Computed values

Task: estimate the MACE-MPA-0 (machine-learned potential) result for ScZrFeSi2 [C2/m].
Answer: elastic Debye temperature 512.5 K